Simulation summary

| Crystal | Symmetry | Method | Result |
|---|---|---|---|
| CaMgTe2 | P-42_1m | HSE06 hybrid DFT | computed least direct gap 2.06 eV |
| LaH2Br | R-3m | HSE06 hybrid DFT | computed least direct gap 3.51 eV |
| NbSe2Cl2 | C2/m | HSE06 hybrid DFT | computed least direct gap 1.36 eV |
| RaCu2SnTe4 | I222 | HSE06 hybrid DFT | computed least direct gap 0.74 eV |
| Li3CuS2 | I-42d | HSE06 hybrid DFT | computed least direct gap 3.38 eV; density 2.78 g/cm³; energy above competing phases 6 meV/atom |
| Cs4IO(IO3)3 | P1 | HSE06 hybrid DFT | computed least direct gap 3.47 eV |
| BaCu2O2 | I-42d | HSE06 hybrid DFT | computed least direct gap 3.21 eV |
| Ni3Sb4O6F6 | I-43m | r2SCAN meta-GGA | computed least direct gap 2.64 eV |